Calculated properties

Calculations on orthorhombic SrCaO₂ (space group Pnma) with r2SCAN+D3(BJ)-ATM yield an average electron effective mass of 0.61 mₑ.
Calculations on monoclinic Ba₄Tl₃InSb₄ (space group Cm) with r²SCAN (remark: doubtful) yield an average electron effective mass of 0.48 mₑ.
Calculations on tetragonal Cs₅AuO₂S (space group P4/mmm) with r²SCAN yield an average electron effective mass of 1.00 mₑ.
Calculations on BaSr3Te4 (space group Cmmm) with r²SCAN (remark: doubtful) yield an average electron effective mass of 0.37 mₑ.
With LDA, we obtain for tetragonal CuScGeS₄ (space group I-4) an average electron effective mass of 0.99 mₑ.
With WC, we obtain for hexagonal KCaYF₆ (space group P-6) an average electron effective mass of 0.69 mₑ.
With GGA-PBEsol, we obtain for rhombohedral La₂Sc₂InN₅ (space group R3m) an average electron effective mass of 0.45 mₑ.
With GGA-PBEsol, we obtain for orthorhombic Al₃NP₂ (space group Imm2) (remark: doubtful: the gap is so narrow that the bands may be inverted) an average electron effective mass of 0.34 mₑ.
With GGA-PBEsol, we obtain for orthorhombic MgCdZn₄Te₆ (space group Pmm2) an average electron effective mass of 0.09 mₑ.
With r²SCAN, we obtain for orthorhombic Pb₃HgSeTe₃ (space group Amm2) an average electron effective mass of 0.22 mₑ.
With HSE12, we obtain for tetragonal Rb₂AlH₅ (space group P4/mmm) an average electron effective mass of 0.50 mₑ.
Calculations on Ba3S2Se (space group P-3m1) with LDA yield an average electron effective mass of 0.38 mₑ.
Calculations on tetragonal KLi₂SeCl (space group I4mm) with LDA yield an average electron effective mass of 0.41 mₑ.
With GGA-PBEsol, we obtain for orthorhombic LiMgGaO₃ (space group Imm2) an average electron effective mass of 0.33 mₑ.
Calculations on monoclinic ZrSnS₃Se (space group C2/m) with HSE yield an average electron effective mass of 0.24 mₑ.
With GGA-PBEsol, we obtain for hexagonal LiICl₂ (space group P6₃/mmc) an average electron effective mass of 0.51 mₑ.
Calculations on tetragonal Rb₂Sc₂F₄Br₃Cl (space group I4mm) with HSE (remark: doubtful) yield an average electron effective mass of 3.24 mₑ.
Calculations on orthorhombic Sr₂CaF₆ (space group Immm) with TASK (remark: doubtful) yield an average electron effective mass of 0.65 mₑ.
Calculations on ScPO4 (space group P21/c) with HSE (remark: doubtful) yield an average electron effective mass of 0.83 mₑ.
With r²SCAN, we obtain for Li2CdGeSe2S2 (space group P1) (remark: doubtful) an average electron effective mass of 0.35 mₑ.
With GGA-PBEsol, we obtain for tetragonal Sn₄GeTe₅ (space group I4) (remark: doubtful: the gap is so narrow that the bands may be inverted) an average electron effective mass of 0.12 mₑ.
Calculations on Ba2YAgO4 (space group P4/mmm) with r²SCAN yield an average electron effective mass of 1.21 mₑ.
Calculations on NbIrSn (space group F-43m) with mBJ yield an average electron effective mass of 0.24 mₑ.
Calculations on triclinic Li₂HgCl₃I (space group P1) with GGA-PBEsol yield an average electron effective mass of 0.51 mₑ.
With GAM, we obtain for KNaSe (space group P4/nmm) an average electron effective mass of 0.25 mₑ.
With optB88-vdW, we obtain for Ag4Al4S5O3 (space group P1) an average electron effective mass of 0.27 mₑ.
Calculations on rhombohedral Rb₃K₂AgBiSb (space group R3m) with GGA-PBEsol yield an average electron effective mass of 0.14 mₑ.
Calculations on rhombohedral Ca₂Zn₃S₄Te (space group R3m) with r²SCAN yield an average electron effective mass of 0.24 mₑ.
Calculations on trigonal Y₂Se₂Te (space group P-3m1) with GGA-PBEsol yield an average electron effective mass of 0.39 mₑ.
Calculations on monoclinic MgBeZn₄Se₂Te₄ (space group Cm) with r2SCAN+D3(BJ)+SOC yield an average electron effective mass of 0.16 mₑ.
With r²SCAN, we obtain for monoclinic Cs₂KNa₃H₄F₂ (space group C2) an average electron effective mass of 0.65 mₑ.
Calculations on trigonal Al₄P₃As (space group P3m1) with rev-vdW-DF2 yield an average electron effective mass of 0.34 mₑ.